First-principles data

Formula & Space group & Method & Remark & Net magnetic moment [μB/atom] \\
\hline
triclinic Li3AgNb8O22 & #1 & r2SCANh & - & 0.00 \\
D88 Zr5Si3 & - & GGA-PBEsol & - & 0.00 \\
trigonal MgHfCl6 & #163 & r2SCAN+rVV10 & - & 0.00 \\
orthorhombic Sc5Si2Bi2 & #64 & r²SCAN & - & 0.00 \\
NbZn5 & Cmmm & r²SCAN & - & 0.00 \\
tetragonal BaPdGe3 & #107 & r2SCAN+rVV10 & - & 0.00 \\
monoclinic sodium manganese dioxide & - & r2SCAN+U & - & 0.00 \\
monoclinic Co(HCO2)2·2H2O & #14 & r2SCAN+U & - & 0.00 \\
N2SeS2O2 & C2/c & r2SCAN+rVV10 & - & 0.00 \\
orthorhombic Mg7MnTa16O48 & #69 & HSE & the magnetic order is undecided & 0.07 \\
triclinic Be8Si7CAs4P12 & #1 & HSE & - & 0.00 \\
HoPdGa2 & Cmcm & r²SCAN & 4f moments left out & 0.00 \\